Simulation summary

Crystal & Space group & Theory & Result \\
\hline
Mo$_{3}$NbW & R3m, no. 160 & LAK & formation energy -0.06 eV per atom \\
NiPdIn4 & P4/mmm & PET-OMat-S (machine-learned potential) & bulk modulus 73 GPa \\